Simulation summary

Task: estimate the DFT-r2SCAN result for AlBaGeF (P4/nmm) (remark: without LO-TO splitting).
Answer: highest-frequency Γ mode without LO–TO splitting 331 cm^-1

Task: estimate the PET-OMat-S (machine-learned potential) result for SrCa3Zn6Ga2 (R3m) (remark: without LO-TO splitting).
Answer: highest-frequency Γ mode without LO–TO splitting 188 cm^-1

Q: What does r2SCAN+D3(BJ) give for OsOCl2 (Immm) (remark: without LO-TO splitting)?
A: The highest-frequency Γ mode without LO–TO splitting is 860 cm^-1.

Q: What does PET-OMat-S (machine-learned potential) give for the Zr-Ti-Ni compound Zr2TiNi (P4/mmm) (remark: without LO-TO splitting)?
A: The highest-frequency Γ mode without LO–TO splitting is 241 cm^-1.

Q: What does DFT-PBEsol give for YInTe2 (yttrium indium telluride) (Amm2) (remark: without LO-TO splitting)?
A: The highest-frequency Γ mode without LO–TO splitting is 169 cm^-1.

Q: What does DFT-PBEsol give for MgZrF6 (C2/m) (remark: without LO-TO splitting)?
A: The highest-frequency Γ mode without LO–TO splitting is 646 cm^-1.

Task: estimate the PET-MAD-S 1.6 (machine-learned potential) result for KGaSe2 (potassium gallium selenide) (I-42d) (remark: without LO-TO splitting).
Answer: highest-frequency Γ mode without LO–TO splitting 253 cm^-1

Q: What does DFT-r2SCAN give for Na2MgGeTe4 (I-4) (remark: doubtful: it relaxed to a cell whose proportions differ from the given one's by over 8%; without LO-TO splitting)?
A: The highest-frequency Γ mode without LO–TO splitting is 269 cm^-1.

Q: What does PET-MAD-S 1.6 (machine-learned potential) give for BaPdTe (barium palladium telluride) (P-6m2) (remark: without LO-TO splitting)?
A: The highest-frequency Γ mode without LO–TO splitting is 159 cm^-1.

Task: estimate the MACE-MPA-0 (machine-learned potential) result for TiMo5Ge2 (titanium molybdenum germanide) (P-4m2) (remark: without LO-TO splitting).
Answer: highest-frequency Γ mode without LO–TO splitting 296 cm^-1

Task: estimate the DFT-r2SCAN result for the Ti-Cu-Al compound TiCu2Al (Fm-3m) (+1% (110) biaxial strain) (remark: without LO-TO splitting).
Answer: highest-frequency Γ mode without LO–TO splitting 301 cm^-1

Task: estimate the DFT-HSE06 result for AlYLi2Se2S2 (C2) (remark: without LO-TO splitting).
Answer: highest-frequency Γ mode without LO–TO splitting 423 cm^-1

Q: What does DFT-PBEsol give for W2Ta2CN3 (Pm) (remark: without LO-TO splitting)?
A: The highest-frequency Γ mode without LO–TO splitting is 706 cm^-1.

Q: What does DFT-r2SCAN give for SrPdSb (strontium palladium antimonide) (P-6m2) (+3% [1-100] uniaxial strain, lateral dimensions fixed) (remark: without LO-TO splitting)?
A: The highest-frequency Γ mode without LO–TO splitting is 175 cm^-1.

Task: estimate the r2SCAN+D3(BJ)-ATM result for NaB2NbO6 (R-3) (remark: without LO-TO splitting).
Answer: highest-frequency Γ mode without LO–TO splitting 1226 cm^-1

Task: estimate the DFT-PBEsol result for Y3PtGa3Si2 (yttrium platinum gallium silicide) (P-62m) (remark: without LO-TO splitting).
Answer: highest-frequency Γ mode without LO–TO splitting 320 cm^-1